Computed values

We ran r²SCAN+rVV10 on one H2O molecule in B- and P-doped silica glass with B:P:Si = 3:2:14 (simulated as Si28B6P4O75) (migration saddle point at a single cell's bottleneck, within a ring of 7 Si, 1 B, 3 P and 11 O, nearest atom of the unperturbed glass 2.12 Å from the center, H–O the shortest contact at 1.80 Å) (remark: the glass is a bond-switching model) and found that its harmonic wavenumber of the guest with the glass held still (7th highest mode) is 260 cm-1 and its harmonic wavenumber of the guest with the glass held still (8th highest mode) is 220 cm-1.
When one CH4 molecule in a-SiO2 with OH:Si = 1:6 (Si36O75H6 cell) (at the TS, bottleneck of one cell, ring = 12 Si + 12 O, d(bottleneck center–nearest atom) = 2.35 Å in the unperturbed host, guest–host d_min = 2.11 Å for H···O) is calculated with r²SCAN+rVV10 (remark: the glass is a bond-switching model), the harmonic wavenumber of the guest with the glass held still (13th highest mode) is 220 cm-1 and the harmonic wavenumber of the guest with the glass held still (14th highest mode) is 190 cm-1.
We ran r²SCAN+rVV10 on one N2 molecule in organosilicate glass (SiCOH) with two methyl groups to three Si (modelled as Si27C18O45H54) (at one cell's bottleneck, centred 1.8 Å from the nearest atom of the undisturbed glass, closest contact N to H 2.45 Å, at the transition state) (remark: the glass is a bond-switching model; the gas only turns or shifts at the saddle; the top is approximate, as no saddle converged) and found that its harmonic wavenumber of the guest with the glass held still (highest mode) is 2490 cm-1, its harmonic wavenumber of the guest with the glass held still (2nd highest mode) is 130 cm-1, its harmonic wavenumber of the guest with the glass held still (3rd highest mode) is 130 cm-1, its harmonic wavenumber of the guest with the glass held still (4th highest mode) is 120 cm-1 and its harmonic wavenumber of the guest with the glass held still (5th highest mode) is 100 cm-1.
When one H2O molecule in SiO2 in non-crystalline form (lowest-energy interstitial site of one cell, centre 2.75 Å from the nearest pristine host atom, shortest contact with the host H···O 1.89 Å, static configuration) is calculated with r²SCAN+rVV10 (remark: a learned potential made the glass), the harmonic wavenumber of the guest with the glass held still (highest mode) is 3810 cm-1, the harmonic wavenumber of the guest with the glass held still (2nd highest mode) is 3710 cm-1, the harmonic wavenumber of the guest with the glass held still (3rd highest mode) is 1630 cm-1, the harmonic wavenumber of the guest with the glass held still (4th highest mode) is 440 cm-1, the harmonic wavenumber of the guest with the glass held still (5th highest mode) is 410 cm-1 and the harmonic wavenumber of the guest with the glass held still (6th highest mode) is 370 cm-1.